{"formula": "Rb2Ag2ZrSe2Te2", "sg": "C2", "case": "neutral Se self-interstitial (Se_i), 36-atom cell, from the pure elements", "xc": "DFT (LDA)", "remark": "doubtful: it includes the strain energy of another functional's geometry", "defect formation energy [eV]": 0.10}
{"formula": "Mn6CoPt intermetallic", "sg": "P4/mmm", "xc": "DFT-PBEsol", "remark": "doubtful", "density of states within about 0.4 eV of the Fermi energy [states/eV per atom]": 0.871, "spin polarisation near the Fermi level [%]": -6.34, "maximum site-projected spin moment [μ_B]": 2.589}
{"formula": "CaSc4Se5", "sg": "C2/m", "xc": "BEEF-vdW", "density of states within about 0.4 eV of the Fermi energy [states/eV per atom]": 0.521}
{"formula": "orthorhombic barium titanate", "case": "neutral Ti antisite on the Ba site (Ti_Ba), 30-atom cell", "xc": "mBJ", "theoretical largest spacing between adjacent energy levels near the Fermi level [eV]": 2.494, "theoretical gap between the highest occupied and lowest unoccupied levels [eV]": 0.103, "expt.": "undoped BaTiO3 (perovskite, P4mm): band gap 3.3 eV (approximate)"}
{"formula": "scandium gallium nitride (Sc3GaN)", "sg": "Pm-3m", "case": "neutral N antisite on the Ga site (N_Ga), 35-atom cell", "xc": "DFT-HSE06", "density of states within about 0.4 eV of the Fermi energy [states/eV per atom]": 0.452}
{"formula": "GaAl5GeBN8", "sg": "Fmm2", "case": "far pair", "xc": "rSCAN", "remark": "doubtful: it includes the strain energy of another functional's geometry", "pair binding energy (negative = bound) [eV]": -0.948}
{"formula": "Zr6VGa2 intermetallic", "sg": "P-62m", "xc": "MACE-MPA-0 (machine-learned potential)", "remark": "without LO-TO splitting", "highest optical phonon frequency at Γ [1/cm]": 192}
{"formula": "K3RbCu2Au2Cl4Br8", "sg": "P-4m2", "xc": "DFT-r2SCAN", "reciprocal of the direction-averaged inverse hole effective mass [m0]": 0.242}
{"formula": "V8Sn intermetallic", "case": "film with its surfaces parallel to the (101) planes, about 12 Å thick ({310} on the underlying cubic axes), with Ge for the outermost Sn", "xc": "DFT-HSE06", "work function Φ [eV]": 3.55}
{"formula": "YScCTe", "sg": "P63mc", "case": "(11-20)-oriented surface, 7.3 Å film", "xc": "DFT-r2SCAN", "theoretical band gap [eV]": 1.69}
{"formula": "BaNi2Cu3 intermetallic", "sg": "Cmcm", "case": "neutral Ba vacancy defect (v_Ba), 24-atom cell", "xc": "DFT-r2SCAN", "remark": "doubtful: the average over energy may be far from the value at the Fermi level itself, and can even change the other way", "density of states within about 0.4 eV of the Fermi energy [states/eV per atom]": 0.774}
{"formula": "Be2ZnHgS4", "sg": "Pm", "xc": "DFT-r2SCAN", "atomic volume [Å³ per atom]": 18.1}
{"formula": "V2Fe3Si", "sg": "P63/mmc", "xc": "DFT-PBEsol", "unit-cell parameter a [angstrom]": 4.629, "lattice parameter c [angstrom]": 7.433}
{"formula": "hafnium trisulfide", "sg": "P21/m", "case": "substitutional Li on the Hf site (Li_Hf), 1 in 8", "xc": "HSE06+D3(BJ)", "theoretical largest spacing between adjacent energy levels near the Fermi level [eV]": 0.795, "theoretical gap between the highest occupied and lowest unoccupied levels [eV]": 0.230, "M_tot per cell [μ_B]": 1, "maximum site-projected spin moment [μ_B]": 0.213, "expt.": "undoped HfS3 (ZrSe3 type, P21/m): optical gap 1.95 eV (diffuse reflectance spectroscopy)"}
{"formula": "La2Fe2Al2C", "sg": "C2/m", "case": "K substituting for La, 1 in 8", "xc": "r2SCAN+rVV10+SOC", "ΔE_sub [eV]": 3.06}
{"formula": "hafnium cobalt nitride (Hf2CoN2)", "sg": "I4/mmm", "case": "(001)-oriented surface, 11.6 Å film", "xc": "DFT (LDA)", "remark": "doubtful: it includes the strain energy of another functional's geometry", "E_surf [J m-2]": 1.97}